{"compound": "amorphous InGaZnO4 (cooled at 3 K/ps)", "system": "O atom (bonded to 1 In, 2 Ga and 1 Zn at 1.87 to 2.24 Å), defect-free, quenched sample 8", "method": "HSE06 on r2SCAN geometries", "remark": "such values missed their lab check; a learned potential made the glass", "electric quadrupole coupling constant C_Q of the O-17 nucleus [MHz]": -2.15}